First-principles data

Within r²SCAN+rVV10, the (1 1 0) surface of vacancy-ordered double perovskite cesium hexabromotellurate (a half layer of Br termination above Cs2TeBr2) is found to have a tensile surface stress averaged over directions of 0.0 N/m.
The (1 0 0) surface of potassium hexachlororuthenate(IV) in C2/m, #12 (Cl termination above K) was studied in r²SCAN+rVV10, where its tensile surface stress averaged over directions equals 0.0 N/m.
Within r2SCAN meta-GGA, the (20-1) surface of Na2Cu2ZrS4 in C2/m (ending in Cu over Na) is found to have a tensile surface stress averaged over directions of 0.0 N/m.
Within r2SCAN meta-GGA, the (0 1 0) surface of CdLi2SiS4 in Pmn2_1, #31 (Li2S2 termination above S) is found to have a tensile surface stress averaged over directions of 0.2 N/m.
The (1 0 1) surface of In4As3Te in I-42m, #121 (a half layer of As termination above In) was studied in r²SCAN+rVV10, where its tensile surface stress averaged over directions equals 1.4 N/m.
The (1 0 0) surface of Pt-Au-Al compound Pt2AuAl in P4/mmm, #123 (a half layer of Pt termination above AuAl) was studied in r2SCAN meta-GGA, where its tensile surface stress averaged over directions equals 2.2 N/m.
Within r2SCAN meta-GGA, the (011) surface of Rb2BiMoO4(PO4) in Ibca (ending in Rb over BiO) is found to have a tensile surface stress averaged over directions of 0.2 N/m.
Within r2SCAN meta-GGA, the (10-11) surface of β-silver bismuth selenide (a half layer of Bi termination above Se) is found to have a tensile surface stress averaged over directions of 0.2 N/m.
The (0 1 0) surface of Rh5Ge3 (rhodium germanide) in Pbam, #55 (a half layer of RhGe termination above Rh) was studied in r2SCAN meta-GGA, where its tensile surface stress averaged over directions equals 2.1 N/m.
The (100) surface of Hf2Ta2C3 in C2/m (ending in half a plane of C over Hf) was studied in r2SCAN meta-GGA, where its tensile surface stress averaged over directions equals 1.3 N/m.
Within r2SCAN meta-GGA, the (100) surface of Sc3Zr2Co2 in C2/m (ending in half a plane of Sc over Sc and Zr) is found to have a tensile surface stress averaged over directions of 1.1 N/m.
Within r2SCAN meta-GGA, the (2-1-11) surface of Sc6O (scandium oxide) in P-31m, #162 (3 Sc termination above O) is found to have a tensile surface stress averaged over directions of 0.8 N/m.
Within r2SCAN meta-GGA, the (112) surface of CuMgVO4 in Cmcm (ending in 2 O over O) is found to have a tensile surface stress averaged over directions of 1.7 N/m.
Within r2SCAN meta-GGA, the (10-14) surface of silver indium diselenide in R-3m, #166 (AgInSe2 termination above AgInSe2) is found to have a tensile surface stress averaged over directions of 0.9 N/m.
Within r2SCAN meta-GGA, the (1 0 0) surface of FeV2S4 (iron vanadium sulfide) in C2/m, #12 (a half layer of Fe termination above S) is found to have a tensile surface stress averaged over directions of -1.4 N/m.
Within r²SCAN+rVV10, the (100) surface of HgGeSe in C2/m (ending in Hg over Ge) is found to have a tensile surface stress averaged over directions of 0.0 N/m.